- SiO$_{2}$ in C222$_{1}$, orthorhombic, +3% uniaxial strain along [001]: HSE06+BSE binding energy of the lowest zero-momentum exciton 1.363 eV, refractive index at 589 nm including excitonic effects 1.544; vs experiment: unstrained SiO2 (quartz, P3121): refractive index 1.553 (at 589.3 nm, 293 K); unstrained SiO2 (α-quartz, P3121): exciton binding energy 0.6 eV (single crystal, approximate, absorption edge minus first exciton peak)
- MgCs$_{2}$BrClI$_{2}$ in Immm, orthorhombic: HSE06+BSE binding energy of the lowest zero-momentum exciton 0.573 eV, E$_{opt}$ (first bright exciton) 3.818 eV, refractive index at 589 nm including excitonic effects 1.979
- SbNS2Cl6 in Immm: HSE06+BSE binding energy of the lowest zero-momentum exciton 2.199 eV, E$_{opt}$ (first bright exciton) 2.287 eV
- LiNaSO$_{4}$ in I$\bar{4}$, tetragonal, on the lattice of NaLiSeO4: HSE06+BSE binding energy of the lowest zero-momentum exciton 1.959 eV, refractive index at 589 nm including excitonic effects 1.513; vs experiment: unstrained LiNaSO4 (trigonal 3m, P31c): refractive index 1.49 (in the basal plane)
- Ag2SnCdCl6 in R3: G0W0+BSE binding energy of the lowest zero-momentum exciton 0.656 eV, E$_{opt}$ (first bright exciton) 3.840 eV, refractive index at 589 nm including excitonic effects 2.097
- BaCaF4 in Cmcm: HSE06+BSE binding energy of the lowest zero-momentum exciton 1.655 eV, E$_{opt}$ (first bright exciton) 6.332 eV, refractive index at 589 nm including excitonic effects 1.499
- ordered Si$_{0.5}$Ge$_{0.5}$O$_{2}$ in P222$_{1}$, orthorhombic, 2 + 2 superlattice: HSE06+BSE binding energy of the lowest zero-momentum exciton 1.680 eV, E$_{opt}$ (first bright exciton) 4.830 eV, refractive index at 589 nm including excitonic effects 1.625
- LiAsF$_{6}$ in Fm$\bar{3}$m, cubic: HSE06+BSE binding energy of the lowest zero-momentum exciton 3.724 eV, E$_{opt}$ (first bright exciton) 5.511 eV, refractive index at 589 nm including excitonic effects 1.435